Simulation summary

LAK on r²SCAN geometries gives an O vacancy with one H 2.5 Å away (charge 0; as H on metal; the missing O was bonded to 3 In; the metals nearest to the vacant site are In at 2.1 Å, In at 2.1 Å, In at 2.2 Å, Zn at 2.9 Å and Ga at 3.5 Å) in a-InGaZnO$_{4}$ (cooling rate 3 K/ps) (remark: not checked against measurements; a learned potential made the glass; it may ionize in a larger cell; this form is never the stable one in HSE06) a standard deviation of the full EPR spectrum due to In, Ga and H hyperfine splittings of 145.4 mT, an RMS field spread σ$_{B}$ of the whole In, Ga and H EPR hyperfine pattern about its center of gravity (largest single-nucleus contribution excluded) of 96.4 mT and a spin PR (fraction of the ~170-atom supercell) of 0.092.